Calculations on Rb2KNpCl6 (P21/c) with r2SCAN+U yield a sizes of spin moments (with spin-orbit coupling, Np) of 3.58 μB and a net spin moment (with spin-orbit coupling) of 3.88 μB per formula unit.
Calculations on CsNpPuCl6 (P-31c) with r2SCAN+U yield a sizes of spin moments (with spin-orbit coupling, Np) of 3.65 μB, a sizes of spin moments (with spin-orbit coupling, Pu) of 5.24 μB and a net spin moment (with spin-orbit coupling) of 9.74 μB per formula unit.
With r²SCAN, we obtain for Au2 Sc1 Zn2 Zr1 (P-3m1) a sizes of spin moments (with spin-orbit coupling, Sc) of 0.20 μB, a sizes of spin moments (with spin-orbit coupling, Zr) of 0.35 μB and a net spin moment (with spin-orbit coupling) of 0.82 μB per formula unit.
With r²SCAN, we obtain for Co1 Pt2 V1 (P4/mmm) a sizes of spin moments (with spin-orbit coupling, V) of 1.83 μB, a sizes of spin moments (with spin-orbit coupling, Co) of 1.79 μB and a net spin moment (with spin-orbit coupling) of 0.10 μB per formula unit.
Calculations on CsYbGeTe3 (Cmcm) with r2SCAN+rVV10 yield a sizes of spin moments (with spin-orbit coupling, Yb) of 0.19 μB and a net spin moment (with spin-orbit coupling) of 0.20 μB per formula unit.
With r²SCAN, we obtain for Ce1 O20 Pa9 (P-1) a sizes of spin moments (with spin-orbit coupling, Ce) of 0.87 μB and a net spin moment (with spin-orbit coupling) of 3.09 μB per formula unit.
Calculations on Fe1 V6 W1 (Amm2) with r²SCAN yield a sizes of spin moments (with spin-orbit coupling, Fe) of 1.75 μB and a net spin moment (with spin-orbit coupling) of 0.88 μB per formula unit.
Calculations on Ti2Au2In (P4/mbm) with r²SCAN yield a sizes of spin moments (with spin-orbit coupling, Ti) of 0.63 μB.
With r2SCAN+U, we obtain for Am1 O14 P4 V2 (P-1) a sizes of spin moments (with spin-orbit coupling, Am) of 5.79 μB and a net spin moment (with spin-orbit coupling) of 10.85 μB per formula unit.
With r2SCAN+U, we obtain for Ba2 I8 Pu1 Rb1 (P2/m) a sizes of spin moments (with spin-orbit coupling, Pu) of 4.77 μB and a net spin moment (with spin-orbit coupling) of 4.87 μB per formula unit.
With r²SCAN, we obtain for Mg1 Rh2 Sb1 (Fm-3m) a sizes of spin moments (with spin-orbit coupling, Rh) of 0.41 μB and a net spin moment (with spin-orbit coupling) of 0.87 μB per formula unit.
With r²SCAN, we obtain for Al2 Pu1 Si2 (Imma) a sizes of spin moments (with spin-orbit coupling, Pu) of 4.64 μB.
Calculations on Cr1 Na4 O6 Sb1 (C2) with r2SCAN+U yield a sizes of spin moments (with spin-orbit coupling, Cr) of 2.49 μB.
With r2SCAN+U, we obtain for O7 Sc3 W1 (C222_1) a sizes of spin moments (with spin-orbit coupling, W) of 0.39 μB.
Calculations on TaCo2Ni (P4/mmm) with r²SCAN yield a sizes of spin moments (with spin-orbit coupling, Ta) of 0.20 μB, a sizes of spin moments (with spin-orbit coupling, Co) of 0.65 μB and a net spin moment (with spin-orbit coupling) of 0.90 μB per formula unit.
Calculations on Cr2 Ir5 Ru1 (Amm2) with r²SCAN yield a sizes of spin moments (with spin-orbit coupling, Cr) of 1.99 μB, a sizes of spin moments (with spin-orbit coupling, Ru) of 0.74 μB, a sizes of spin moments (with spin-orbit coupling, Ir) of 0.33 μB and a net spin moment (with spin-orbit coupling) of 1.56 μB per formula unit.
With r2SCAN+U, we obtain for Mn1 O6 Rb1 W1 Y1 (P2_1) a sizes of spin moments (with spin-orbit coupling, Mn) of 4.03 μB.
With r²SCAN, we obtain for Co1 P1 Ta2 (P2_1/m) a sizes of spin moments (with spin-orbit coupling, Co) of 0.41 μB and a net spin moment (with spin-orbit coupling) of 0.47 μB per formula unit.
Calculations on Mn1 O6 Sb1 Sr1 (P312) with r2SCAN+U yield a sizes of spin moments (with spin-orbit coupling, Mn) of 2.47 μB and a net spin moment (with spin-orbit coupling) of 2.00 μB per formula unit.
With r2SCAN+U, we obtain for Li8 Np1 O6 (R-3) a sizes of spin moments (with spin-orbit coupling, Np) of 2.48 μB and a net spin moment (with spin-orbit coupling) of 2.87 μB per formula unit.
Calculations on Ni1 Pt6 V2 (Fmmm) with r²SCAN yield a sizes of spin moments (with spin-orbit coupling, V) of 1.06 μB, a sizes of spin moments (with spin-orbit coupling, Ni) of 0.25 μB and a net spin moment (with spin-orbit coupling) of 2.61 μB per formula unit.
With r2SCAN+U, we obtain for YBiNi2O6 (R3) a sizes of spin moments (with spin-orbit coupling, Ni) of 1.67 μB.
With r²SCAN, we obtain for C1 Sc2 Sn1 Ti1 (P4/mmm) a sizes of spin moments (with spin-orbit coupling, Ti) of 0.55 μB.
With r2SCAN+U+rVV10, we obtain for Cl7 Cr2 Tl3 (I4/mmm) a sizes of spin moments (with spin-orbit coupling, Cr) of 3.53 μB and a net spin moment (with spin-orbit coupling) of 8.00 μB per formula unit.